Computed values

[the RPA on formation and cohesion (on r²SCAN's orbitals)] CaC2-type barium carbide: ΔE_f^RPA = -0.19 eV atom⁻¹, E_coh (RPA) = 5.53 eV atom⁻¹; vs observed: formation enthalpy -18 kcal/mol (298 K)
[the RPA on formation and cohesion (on r²SCAN's orbitals)] MoCoB [Pnma] (remark: from ferromagnetic hcp Co): ΔE_f^RPA = -0.40 eV atom⁻¹
[the RPA on formation and cohesion (on r²SCAN's orbitals)] Ba1 Mg1 O2 [P3₁21]: ΔE_f^RPA = -2.87 eV atom⁻¹, E_coh (RPA) = 4.89 eV atom⁻¹
[the RPA on formation and cohesion (on r²SCAN's orbitals)] brizziite (sodium antimonate): ΔE_f^RPA = -1.82 eV atom⁻¹, E_coh (RPA) = 4.04 eV atom⁻¹
[the RPA on formation and cohesion (on r²SCAN's orbitals)] Pt3 Sc2 Si2 [Pbam]: ΔE_f^RPA = -1.20 eV atom⁻¹, E_coh (RPA) = 5.99 eV atom⁻¹
[the RPA on formation and cohesion (on r²SCAN's orbitals)] antiperovskite La₃AlN [Pm-3m]: ΔE_f^RPA = -0.77 eV atom⁻¹
[the RPA on formation and cohesion (on r²SCAN's orbitals)] MgZnS2 [I-42d]: ΔE_f^RPA = -1.36 eV atom⁻¹, E_coh (RPA) = 3.35 eV atom⁻¹
[the RPA on formation and cohesion (on r²SCAN's orbitals)] thorium sesquiselenide [P-4m2]: ΔE_f^RPA = -1.71 eV atom⁻¹; vs observed: Th2Se3 (Pnma): formation enthalpy -936 kJ/mol (298 K, static bomb calorimetry)
[the RPA on formation and cohesion (on r²SCAN's orbitals)] O6 Sn1 Ta2 [C2/c] (remark: from white Sn): ΔE_f^RPA = -2.69 eV atom⁻¹
[the RPA on formation and cohesion (on r²SCAN's orbitals)] ScNi4P2 [P42/mnm]: ΔE_f^RPA = -0.77 eV atom⁻¹, E_coh (RPA) = 4.72 eV atom⁻¹
[the RPA on formation and cohesion (on r²SCAN's orbitals)] La3Sc2AlO9 [P-1]: ΔE_f^RPA = -3.73 eV atom⁻¹
[the RPA on formation and cohesion (on r²SCAN's orbitals)] CoAlS3 [Pnma] (remark: from ferromagnetic hcp Co): ΔE_f^RPA = -0.83 eV atom⁻¹